Formula; System; Method; Remark; (+2/+1) charge transition level above the VBM of amorphous InGaZnO₄ [eV]; (+2/0) charge transition level above the VBM of amorphous InGaZnO₄ [eV]
Mg on Ga's site with added H near the interface of amorphous SiO2 on amorphous InGaZnO4 (model 2); 3.9 Å into the amorphous InGaZnO4 from interface 1; TASK; "one site in one model; one charge is only metastable; the glass itself may hold the carrier; involves a charge at which the stack's own anions bond to each other; the same calculation in HSE06 missed its lab check"; -0.02; -0.10